First-principles data

Ga<sub>3</sub>AsSb<sub>2</sub> (P3m1), (11-20)-oriented surface, slab thickness = 6.4 Å; PBE; surface formation energy 0.5 J/m²
ordered Ba<sub>0.5</sub>Sr<sub>0.5</sub>F<sub>2</sub> (R-3m), (11-20)-oriented surface, slab thickness = 8.6 Å; LDA; surface formation energy 0.7 J/m²
Sc-Cd compound Sc<sub>3</sub>Cd (P6<sub>3</sub>/mmc), (0001)-oriented surface, slab thickness = 15.6 Å; PET-OMat-S (machine-learned potential); surface formation energy 1.1 J/m²
GdKOSe (R3m), (11-20)-oriented surface, slab thickness = 5.8 Å; PBE; surface formation energy 0.4 J/m²
B2 AlRu (Pm-3m), (110)-oriented surface, slab thickness = 4.2 Å; PBE; surface formation energy 2.4 J/m²
GeHfO<sub>4</sub> (P6<sub>3</sub>mc), (10-10)-oriented surface, slab thickness = 5.2 Å; r²SCAN; surface formation energy 1.3 J/m²
ScInO<sub>3</sub> (scandium indium oxide) (R3c), (11-20)-oriented surface, slab thickness = 10.8 Å; MACE-MPA-0 (machine-learned potential); surface formation energy 1.3 J/m²
CuPt-ordered In<sub>0.5</sub>Ga<sub>0.5</sub>As (R3m), (11-20)-oriented surface, slab thickness = 4.2 Å; SCAN (remark: doubtful: it includes the strain energy of another functional's geometry); surface formation energy 0.5 J/m²
Hf5Te4 (I4/m), (001) surface, 5.7 Å film; PBE; surface formation energy 1.0 J/m²
ScGaO3 (C2/m), (100) surface, 12.7 Å film; PBE; surface formation energy 0.5 J/m²
orthorhombic CoMnSi, (010)-oriented surface, slab thickness = 3.6 Å; PET-OMat-S (machine-learned potential); surface formation energy 2.2 J/m²
YSc2N3 (Immm), (010) surface, 9.3 Å film; RPBE (remark: doubtful: it includes the strain energy of another functional's geometry); surface formation energy 0.8 J/m²
TiVO<sub>4</sub> (titanium vanadium oxide) (P-42<sub>1</sub>m), (100)-oriented surface, slab thickness = 9.1 Å; PBEsol; surface formation energy 0.7 J/m²
Cs<sub>2</sub>YAgF<sub>6</sub> (cesium yttrium silver fluoride) (Fm-3m), (110)-oriented surface, slab thickness = 6.6 Å; PBE; surface formation energy 0.2 J/m²
B2 AlNi (Pm-3m), (110)-oriented surface, slab thickness = 8.2 Å; PBE; surface formation energy 1.6 J/m²
CaCN<sub>2</sub> (R-3m), (11-20)-oriented surface, slab thickness = 7.4 Å; PBEsol (remark: doubtful: it includes the strain energy of another functional's geometry); surface formation energy 0.7 J/m²
Au-Ag compound Au<sub>5</sub>Ag (C2/m), (110)-oriented surface, slab thickness = 10.9 Å; r²SCAN (remark: doubtful: it includes the strain energy of another functional's geometry); surface formation energy 1.1 J/m²
Ti-Ga compound Ti<sub>2</sub>Ga (P6<sub>3</sub>/mmc), (10-10)-oriented surface, slab thickness = 7.8 Å; PET-OMat-S (machine-learned potential); surface formation energy 2.0 J/m²
HfZrN2 (R-3m), (10-10) surface, 5.5 Å film; r²SCAN (remark: doubtful: it includes the strain energy of another functional's geometry); surface formation energy 2.7 J/m²
orthorhombic PtSi, (010)-oriented surface, slab thickness = 7.3 Å; SevenNet-l3i5 (machine-learned potential); surface formation energy 1.2 J/m²
HfTiO4 (P21), (100) surface, 9.7 Å film; PET-OMat-S (machine-learned potential); surface formation energy 1.2 J/m²
stishovite (SiO2) (P42/mnm), (100) surface, 14.8 Å film; non-SCC DFTB (tight binding); surface formation energy 0.9 J/m² [expt.: SiO2 (amorphous): mean surface energy = 0.259 J/m² (296 K, surface in air, HF solution calorimetry)]
Au (Fm-3m), (001)-oriented surface, slab thickness = 6.1 Å; PBE+D3 (remark: doubtful: it includes the strain energy of another functional's geometry); surface formation energy 2.0 J/m² [expt.: Au (fcc, Fm-3m): mean surface energy = 1.4 J/m² (solid surface tension)]
Co (Fm-3m), (111) surface, 8.1 Å film; EAM (force field); surface formation energy 2.3 J/m² [expt.: Co (Fm-3m): mean surface energy = 2.282 J/m² (high temperature, near melting point)]
NbP (niobium phosphide) (P-6m2), (11-20)-oriented surface, slab thickness = 8.2 Å; r²SCAN; surface formation energy 2.5 J/m²
Na2Zn2S3 (P21/c), (010) surface, 10.6 Å film; SCAN (remark: doubtful: it includes the strain energy of another functional's geometry); surface formation energy 0.5 J/m²
AlTaO4 (P2/c), (001) surface, 4.9 Å film; PBE; surface formation energy 1.2 J/m²
KSnAs (potassium tin arsenide) (P6<sub>3</sub>mc), (10-10)-oriented surface, slab thickness = 14.2 Å; LDA (remark: doubtful: it includes the strain energy of another functional's geometry); surface formation energy 0.7 J/m²
wurtzite InN (P6<sub>3</sub>mc), (11-20)-oriented surface, slab thickness = 5.3 Å; PBE (remark: doubtful: it includes the strain energy of another functional's geometry); surface formation energy 1.3 J/m²
chalcopyrite MgSiAs2 (I-42d), (110) surface, 6.3 Å film; PBEsol; surface formation energy 0.7 J/m²
ordered W<sub>0.2</sub>Mo<sub>0.8</sub> (I4/m), (110)-oriented surface, slab thickness = 9.9 Å; RPBE (remark: doubtful: it includes the strain energy of another functional's geometry); surface formation energy 3.1 J/m²
InGaO3 (R-3), (0001) surface, 4.7 Å film; SevenNet-l3i5+D3(BJ) (machine-learned potential); surface formation energy 1.4 J/m²